* I2SSr2 in R-3m: HSE06+D3 lowest optical phonon frequency at Γ (imaginary shown as negative) 44.55 1/cm
* SbSe2Y3 in Immm: hybrid DFT (HSE06) computed band gap 0.00 eV
* Mo3W in Immm: PBEsol+DMFT maximum PM-phase persistent d-shell moment 0.076 Bohr magnetons, largest instantaneous d-shell magnetic moment 1.744 Bohr magnetons, QP mass enhancement 1.076
* AgAuSn8 in C222, +1% biaxial strain in the (100) plane: r²SCAN+SOC (remark: doubtful) E_strain 1.414 meV/atom
* C4GeSi4Sn in I-4: DFT (r2SCAN) unit-cell edge length a 7.429 Å, cell parameter along the c axis 4.756 Å, density ρ 4.450 g/cm³, nearest-neighbor distance averaged over all atoms 1.982 Å, mean interatomic distance between silicon and its 3 nearest neighbouring atoms 1.926 Å
* CdHgZn2S4 in Cm, -1.5% uniaxial strain along [010]: MACE-MPA-0+D3(BJ) (machine-learned potential) V/N 22.3 Å^3/atom
* Zr3SSe5 in P3m1: HSE06+D3(BJ) computed band gap 0.68 eV
* C3HfSi2 in P3m1: DFT (PBEsol) mh* (harmonic average over directions) 2.228 mₑ
* BaSiTe3 in P-1: r²SCAN+D4 V/N 36.3 Å^3/atom
* vanadium trialuminide in Pm-3m, at 12 GPa: DFT (PBEsol) (remark: without LO-TO splitting) highest Γ-point phonon frequency 421 1/cm
* BaO5SiZr in C2/c: OFR2 formation energy -3.20 eV atom⁻¹
* Sb2TeY3 in P-3m1: DFT (LDA) average DOS within approximately ±0.2 eV of the Fermi level 0.297 states/eV per atom
* FePdPtTa in I-4m2: hybrid DFT (HSE06) computed band gap 0.00 eV
* Al4CuIr3 in P4/mmm, on the lattice of Co3CuAl4: DFT (r2SCAN) lowest optical phonon frequency at Γ (imaginary shown as negative) 95.43 1/cm
* CuNiSn4 in P4/mmm: DFT (LDA) V/N 20.3 Å^3/atom
* Se5SnZn4 in Imm2, -0.5% biaxial strain in the (001) plane: DFT (LDA) computed Eg (direct) 1.116 eV
* As2In7P5 in R3m: DFT (PBEsol) VRH shear modulus G 30.18 GPa, isotropic Young's modulus in the Voigt–Reuss–Hill (VRH) scheme 78.08 GPa, elastic tensor component C11 109.8 GPa, elastic tensor component C12 43.38 GPa, elastic tensor component C13 35.95 GPa, elastic tensor component C33 117.0 GPa
* C4NbTi3 in Pmmm: DFT (PBEsol) (remark: without LO-TO splitting) highest Γ-point phonon frequency 708 1/cm
* strontium titanate in P2_1/m: hybrid DFT (HSE06) computed band gap 5.78 eV; vs experiment: SrTiO3 (perovskite): band gap = 3.2 eV (n-type anode, band-gap light photon energy)
* zirconium disulfide in C2/m: r²SCAN+D3(BJ)-ATM direction-averaged optical dielectric constant 9.205, directionally averaged long-wavelength refractive index 3.034; vs experiment: ZrS2 (P-3m1): electronic permittivity = 9.23 (in the basal plane, infrared reflectivity), refractive index = 1.74 (at 589 nm, least principal value)
* Al3AsGaNP2 in Pm: hybrid DFT (HSE06) V/N 18.1 Å^3/atom
* SrLiSb in P-6m2: r²SCAN+SOC formation energy -1.04 eV atom⁻¹
* tellurium trioxide in R-3c: hybrid DFT (HSE06) computed Eg (direct) 2.886 eV
* I2Se2Zr in C2/m: rVV10 lowest optical phonon frequency at Γ (imaginary shown as negative) 43.10 1/cm
* InPdSc in Cmcm: SCAN computed band gap 0.00 eV
* B2GaInN4 in Amm2: DFT (PBEsol) (remark: without LO-TO splitting) highest Γ-point phonon frequency 928 1/cm
* calcium magnesium oxide in Pmmn, +1.6% biaxial strain in the (001) plane: HSE06+BSE 589 nm refractive index with excitonic contributions included 1.960
* Pd4Se in P-42_1c, -3% biaxial strain in the (001) plane: PET-OMat-S (machine-learned potential) V/N 16.0 Å^3/atom
* HfSSe5Zr2 in P3m1: HSE06+D3(BJ) (remark: doubtful: it includes the strain energy of another functional's geometry) formation energy -1.58 eV atom⁻¹
* AlAsHgSeTe3 in P1: HSEsol computed Eg (direct) 1.385 eV, VRH shear modulus G 10.61 GPa, isotropic Young's modulus in the Voigt–Reuss–Hill (VRH) scheme 27.75 GPa, ν (Hill average) 0.307, longitudinal sound speed in the polycrystalline material 2.539 km/s, S-wave velocity of the polycrystalline material 1.339 km/s
* V3N in P6322: DFT (r2SCAN) density ρ 6.099 g/cm³, nearest-neighbor distance averaged over all atoms 1.958 Å, unit-cell edge length a 4.801 Å, cell parameter along the c axis 4.551 Å, mean bond length between the V site and its 2 nearest neighbours 1.958 Å; vs experiment: V3N (phase not stated): density = 5.987 g/cm³ (X-ray density)
* GaTi2 in I4/mmm: BLYP average DOS within approximately ±0.2 eV of the Fermi level 0.685 states/eV per atom, ⟨vF⟩ 2.992 10⁵ m/s